First-principles data

Task: estimate the WC result for TaSi2C3 (P3m1).
Answer: density of states within about 0.2 eV of the Fermi level 0.410 states/eV per atom

Q: What does HSE06 give for Zr4Si3Ge5 (Cm)?
A: The transverse speed of sound in a polycrystal is 3.796 km/s and the elastic Debye temperature is 480.9 K.

Task: estimate the GGA-PBEsol result for CaRhF6 (calcium rhodium fluoride) (R-3).
Answer: density of states within about 0.2 eV of the Fermi level 0.916 states/eV per atom, spin polarisation near the Fermi level -98.57 % and largest spin moment on one atom 0.587 μB

Task: estimate the SevenNet-0 (machine-learned potential) result for CdHgZn2Se4 (cadmium mercury zinc selenide) (R3m).
Answer: lowest optical phonon at the zone centre (negative if imaginary) 21.82 cm⁻¹

Task: estimate the SCAN+rVV10 result for MgAgCu intermetallic (P4/nmm) (remark: doubtful: it includes the strain energy of another functional's geometry).
Answer: energy of formation -0.12 eV per atom

Q: What does r2SCAN+rVV10 give for Sb2S2Se (R-3m)?
A: The volume is 25.3 Å³ per atom.

Task: estimate the optPBE-vdW result for SrCd2TeO6 (R-3) (remark: doubtful).
Answer: hole mass (harmonic mean over directions) 3.314 m_e

Task: estimate the r²SCAN result for SnPbGe2Si8 (P1) (+2.4% biaxial strain in the (010) plane) (remark: without LO-TO splitting).
Answer: top optical phonon 477 cm⁻¹